Task: estimate the GGA-PBEsol result for Co3NiGe8 in C2.
Answer: electronic DOS in a window of about ±0.4 eV centered on the Fermi energy 0.355 states/eV per atom